Mg₃P₂ (Ia3̄, No. 206) by revTPSS (remark: doubtful: it includes the strain energy of another functional's geometry) → energy of formation -0.7 eV/atom; vs measured: formation enthalpy = -464.6 kJ/mol (298 K, relative to white phosphorus)
Ga (Cmce), (100) surface, 9.1 Å film by BLYP (remark: doubtful) → density of states within about 0.2 eV of the Fermi level 0.410 states/eV per atom
Hf₄O₁₆Si₂SnTi (P4̄m2, No. 115) by DFT-LDA → mean electron mass 0.71 m_e
Al₃Ga₃N₅P (P3m1, No. 156), point defect v_N× (site 5 of 5), supercell size: 36 atoms, reference: pure elements by DFT-LDA → defect formation energy 3.9 eV
As₂Br₆InY₃ (Fmmm, No. 69) by WC → energy of formation -1.3 eV/atom
AlIn₅P₆ (Pm, No. 6), point defect Al_In× (site 1 of 5), cell size N_atoms = 24 by HSE06@PBE → calculated widest gap near the Fermi level 1.499 eV, calculated gap between filled and empty levels 1.499 eV
rock-salt BiLu (Fm3̄m, No. 225) by DFT (PBEsol) → energy of formation -0.8 eV/atom
CdO, isolated sheet by HSE06 hybrid DFT → electron affinity 3.8 eV
BiS₄SbSn, isolated sheet by r2SCAN meta-GGA (remark: doubtful) → ionization energy 6.0 eV
NiCu2 (Immm), neutral Ni vacancy, 27-atom cell by r2SCAN meta-GGA (remark: doubtful) → density of states within about 0.4 eV of the Fermi level 0.705 states/eV per atom
CGe₂Si (P4̄m2, No. 115), point defect Sb_Ge, 1 out of 16 by GFN1-xTB (tight binding) → density of states within about 0.4 eV of the Fermi level 0.161 states/eV per atom
CoAgAl4 (R-3m) by SevenNet-l3i5 (machine-learned potential) → shear modulus (Hill average) 26.63 GPa, Young's modulus (Hill average) 73.51 GPa, elastic constant C11 142.4 GPa, elastic constant C12 89.20 GPa, elastic constant C13 80.04 GPa, elastic constant C33 138.9 GPa